Computed values

Formula & Case & Functional & E_ZPE(TS) − E_ZPE(initial state) [eV] & Zero-point energy correction to the reaction energy to the separated products [eV] \\
\hline
H-terminated Si(001)-(2×1) under +3.0% biaxial strain & reaction H* + H* → H2(g) (recombinative desorption) at the two atoms of one dimer (Si-H and Si-H), periodic surface cell, 2.51 nm² & r2SCAN+rVV10 & -0.09 & -0.16 \\